First-principles data

monoclinic BaSrCrO4 in P2_1/m, No. 11, (010)-oriented surface, 5.8 Å film; r²SCAN; specific surface energy 0.56 J m⁻²
tetragonal ScZrRuIn in P4mm, No. 99, (110)-oriented surface, 11.4 Å film; HISS (remark: doubtful: it includes the strain energy of another functional's geometry); specific surface energy 1.75 J m⁻²
rhombohedral RhCo3Pt in R3m, No. 160, (11-20)-oriented surface, 7.8 Å film; MACE-MPA-0 (machine-learned potential); specific surface energy 2.16 J m⁻²
CsMnVCl6 in P312, (11-20) surface, 12.6 Å film; r²SCAN (remark: doubtful: the reference from which the result counts may be unsound); specific surface energy 0.10 J m⁻²
orthorhombic copper germanium telluride in Imm2, No. 44, (010)-oriented surface, 12.6 Å film; GAM (remark: doubtful: it includes the strain energy of another functional's geometry); specific surface energy 0.17 J m⁻²
tetragonal Mn2AlSi in I4/mmm, No. 139, (100)-oriented surface, 3.7 Å film; PBEsol+SOC (remark: doubtful: it includes the strain energy of another functional's geometry); specific surface energy 2.03 J m⁻²
Ta4AlSi in I422, (100) surface, 12.4 Å film; WC (remark: doubtful: it includes the strain energy of another functional's geometry); specific surface energy 3.01 J m⁻²
tetragonal Sc2TiRh3 in P4/mmm, No. 123, (101)-oriented surface, 11.9 Å film; r²SCAN; specific surface energy 2.10 J m⁻²
monoclinic iridium diphosphide in P2_1/c, No. 14, (010)-oriented surface, 14.5 Å film; LDA (remark: doubtful: it includes the strain energy of another functional's geometry); specific surface energy 2.10 J m⁻²
CdSbSe2I in C2/m, (110) surface, 7.9 Å film; rev-vdW-DF2 (remark: doubtful: it includes the strain energy of another functional's geometry); specific surface energy 0.32 J m⁻²
tetragonal V2Co2Au in P4/mbm, No. 127, (100)-oriented surface, 13.6 Å film; PBEsol (remark: doubtful: the cells may be in different spin or electronic states, so their differences needn't come from the stated change); specific surface energy 2.69 J m⁻²
Ti3TaCoAl5 in P4mm, (110) surface, 7.9 Å film; EAM (force field); specific surface energy 1.19 J m⁻²
tetragonal RuCuAl4 in P4/nbm, No. 125, (101)-oriented surface, 11.7 Å film; rev-vdW-DF2 (remark: doubtful: it includes the strain energy of another functional's geometry); specific surface energy 1.49 J m⁻²
tetragonal ScHfRhZn in P4mm, No. 99, (110)-oriented surface, 6.9 Å film; HSE06 (remark: doubtful: it includes the strain energy of another functional's geometry); specific surface energy 1.58 J m⁻²
trigonal Mo2Al in P-3m1, No. 164, (10-11)-oriented surface, 11.0 Å film; HSE06 (remark: doubtful: it includes the strain energy of another functional's geometry); specific surface energy 2.65 J m⁻²
monoclinic In2AlF6 in C2/m, No. 12, (010)-oriented surface, 14.5 Å film; HSE06 (remark: doubtful: it includes the strain energy of another functional's geometry); specific surface energy 0.17 J m⁻²